Computed values

Within an optimally tuned hybrid (PBE-based), NaHSO4 (P21/c) is found to have a calculated lowest direct band gap minus fundamental band gap from the optimally tuned hybrid of 0.00 eV, a tuned short-range Hartree–Fock exchange fraction of 40.0 % and a Wannier function spread (tuning orbital) of 2.06 Å².
CsMoNbO6 (Ima2) was studied in an optimally tuned hybrid (PBE-based, with a spin-orbit correction), where its calculated lowest direct band gap minus fundamental band gap from the optimally tuned hybrid equals 0.04 eV.
Within an optimally tuned hybrid (PBE-based, with a spin-orbit correction), AcO4Ta (I41/a) is found to have a calculated lowest direct band gap minus fundamental band gap from the optimally tuned hybrid of 0.02 eV.
Hf2LaO6Rb (P4/mmm) was studied in an optimally tuned hybrid (PBE-based, with a spin-orbit correction), where its calculated lowest direct band gap minus fundamental band gap from the optimally tuned hybrid equals 0.11 eV.
Be2ScF7 (Pa-3) was studied in an optimally tuned hybrid (PBE-based), where its calculated lowest direct band gap minus fundamental band gap from the optimally tuned hybrid equals 0.04 eV, its tuned short-range Hartree–Fock exchange fraction equals 48.2 % and its Wannier function spread (tuning orbital) equals 0.56 Å².
Cl6Cs3Lu (I4/m) was studied in an optimally tuned hybrid (PBE-based, with a spin-orbit correction), where its calculated lowest direct band gap minus fundamental band gap from the optimally tuned hybrid equals 0.13 eV.
Within an optimally tuned hybrid (PBE-based, with a spin-orbit correction), Rb2CuTaS4 (Fddd) is found to have a calculated lowest direct band gap minus fundamental band gap from the optimally tuned hybrid of 0.19 eV.
CaH6O10S2 (P-1) was studied in an optimally tuned hybrid (PBE-based), where its calculated lowest direct band gap minus fundamental band gap from the optimally tuned hybrid equals 0.00 eV, its tuned short-range Hartree–Fock exchange fraction equals 43.2 % and its Wannier function spread (tuning orbital) equals 2.78 Å².
Within an optimally tuned hybrid (PBE-based, with a spin-orbit correction), KNa2BiF6 (Pmn21) is found to have a calculated lowest direct band gap minus fundamental band gap from the optimally tuned hybrid of 0.00 eV.
Bi2ZnTiO6 (bismuth zinc titanate) (P4mm) was studied in an optimally tuned hybrid (PBE-based, with a spin-orbit correction), where its calculated lowest direct band gap minus fundamental band gap from the optimally tuned hybrid equals 1.04 eV.
K4O3Rb2 (C2/m) was studied in an optimally tuned hybrid (PBE-based, with a spin-orbit correction), where its calculated lowest direct band gap minus fundamental band gap from the optimally tuned hybrid equals 0.15 eV.
HgZn2Cl6 (C2/m) was studied in an optimally tuned hybrid (PBE-based, with a spin-orbit correction), where its calculated lowest direct band gap minus fundamental band gap from the optimally tuned hybrid equals 0.14 eV.